First-principles data

Within derived from HSE06, and from the study of doping limits (r²SCAN+rVV10, against HSE06's band edges), Ga3Li2Mg6NaTe12 (P1, triclinic) is found to have a span between the two doping limits of 0.18 eV.
Within r²SCANh, Cd7CuGaMg23O32 (P1, triclinic) is found to have a theoretical band gap with spin-orbit coupling of 1.63 eV and an energy above competing phases of 120 meV/atom.
Within r²SCAN, a (100)-oriented surface of C4Hf5Ta (C2/m, monoclinic) is found to have a work function of 3.37 eV.
Within r²SCAN+rVV10, Bi4SSe4Te (R-3m, rhombohedral) is found to have a magnetic moment of 0.00 μB per atom.